DFT results

Cu$_{3}$La$_{2}$Zn$_{2}$ [Cmcm, orthorhombic]
functional: r2SCAN+rVV10
shear modulus G: 13 GPa
Young's modulus of elasticity: 37 GPa

neodymium ferrite [Pnma, orthorhombic]
functional: r2SCAN+U
shear modulus G: 86 GPa
Young's modulus of elasticity: 222 GPa

Nb2SiC [P63/mmc]
functional: r²SCAN
shear modulus G: 118 GPa
Young's modulus of elasticity: 299 GPa

Cs3RbCu4(SO4)8 [P-1]
functional: r2SCAN+U
shear modulus G: 24 GPa
Young's modulus of elasticity: 58 GPa

thorium dodecaboride [Fm-3m, cubic]
functional: r2SCAN+rVV10
shear modulus G: 221 GPa
Young's modulus of elasticity: 506 GPa

Ca$_{2}$GeN$_{2}$ [P4$_{2}$/mbc, tetragonal]
functional: r²SCAN
shear modulus G: 60 GPa
Young's modulus of elasticity: 146 GPa

AsAu$_{5}$Pd$_{6}$ [Immm, orthorhombic]
functional: r²SCAN
shear modulus G: 38 GPa
Young's modulus of elasticity: 105 GPa

PbS$_{2}$Sn [Pmc2$_{1}$, orthorhombic]
functional: r2SCAN+rVV10
shear modulus G: 22 GPa
Young's modulus of elasticity: 54 GPa

AsTe$_{2}$Y$_{3}$ [C2/m, monoclinic]
functional: r2SCAN+rVV10
shear modulus G: 41 GPa
Young's modulus of elasticity: 103 GPa

Hg8Cd3FeTe12 [P1]
functional: r2SCAN+rVV10
shear modulus G: 13 GPa
Young's modulus of elasticity: 35 GPa

FePrSi$_{2}$ [Cmcm, orthorhombic]
functional: r²SCAN
shear modulus G: 70 GPa
Young's modulus of elasticity: 170 GPa

C$_{2}$Hf$_{3}$Tl [P6$_{3}$/mmc, hexagonal]
functional: r2SCAN+rVV10
shear modulus G: 115 GPa
Young's modulus of elasticity: 279 GPa